DFT results

## alpha-quartz GeO2 in P3121, F on O's site next to F on O's site, charge -1, spin 1/2, about C1 symmetry, nucleus: Ge with 3 O at 1.81 to 1.82 Å and 1 Ge at 2.67 Å, 2.67 Å from the atom with the most spin
r2SCAN on HSE06 geometries results
remark: this charge is never the stable one
quadrupole coupling eQVzz/h of ⁷³Ge: 44.8 MHz
net spin on the atom (in its Voronoi cell): 0.283 electrons

## corundum (Al₂O₃), complex of Zn on the Al site and Ge on the Al site, charge +1, spin 1/2, about C1 symmetry, nucleus: Ge with 6 O at 1.81 to 1.96 Å, part of the defect, 3.22 Å from the atom with the most spin
DD-PBE0 on HSE06 geometries results
quadrupole coupling eQVzz/h of ⁷³Ge: 14.5 MHz
net spin on the atom (in its Voronoi cell): -0.001 electrons

## beta-Ga₂O₃, complex of Zn on the Ga site and Ge on the Ga site, charge +1, spin 1/2, on the Ga site with 4 O at a mean 1.84 Å and the Ga site with 4 O at a mean 1.84 Å, about C1 symmetry, nucleus: Ge with 4 O at 1.74 to 1.78 Å, part of the defect, 4.73 Å from the atom with the most spin
DD-PBE0 on HSE06 geometries results
quadrupole coupling eQVzz/h of ⁷³Ge: -19.3 MHz
net spin on the atom (in its Voronoi cell): 0.000 electrons

## monoclinic ZrO2 in P21/c, Ge on Zr's site next to Nb on Zr's site, charge -2, spin 1/2, about C1 symmetry, nucleus: Ge with 3 O at 1.95 to 2.02 Å, part of the defect, 3.09 Å from the atom with the most spin
DD-PBE0 on HSE06 geometries results
quadrupole coupling eQVzz/h of ⁷³Ge: 49.9 MHz
net spin on the atom (in its Voronoi cell): 0.001 electrons

## cubic Y2O3 in Ia-3, Ge on Y's site next to Si on Y's site, charge +1, spin 1/2, on the Y site with 6 O at a mean 2.28 Å and the Y site with 6 O at a mean 2.28 Å, about C1 symmetry, nucleus: Ge with 3 O at 1.82 to 1.89 Å, part of the defect and with the most spin
PBEsol on HSE06 geometries results
remark: this charge is never the stable one; the sign means little, as η is near 1
quadrupole coupling eQVzz/h of ⁷³Ge: 17.1 MHz

## wurtzite AlN in P6₃mc, complex of S on the N site and Ge on the Al site, charge -1, spin 1/2, about Cs symmetry, nucleus: Ge with 2 N at 2.00 Å, 1 S at 2.52 Å and 2 Al at 2.58 Å, part of the defect and with the most spin
PBEsol on HSE06 geometries results
quadrupole coupling eQVzz/h of ⁷³Ge: 57.8 MHz
net spin on the atom (in its Voronoi cell): 0.366 electrons

## A-La₂O₃, complex of a La-site vacancy and Ge on the La site, charge -1, spin 1/2, about C1 symmetry, nucleus: Ge with 4 O at 1.76 to 1.79 Å, part of the defect, 3.37 Å from the atom with the most spin
PBEsol on HSE06 geometries results
remark: this charge is never the stable one
quadrupole coupling eQVzz/h of ⁷³Ge: -17.8 MHz
net spin on the atom (in its Voronoi cell): -0.001 electrons